AlZn$_{14}$Cd (P$\bar{6}$m2) by r2SCAN+rVV10 → density 7.34 g/cm³, energy above competing phases 38 meV/atom, cohesive energy 1.75 eV/atom, states at Fermi level 0.15 per eV per atom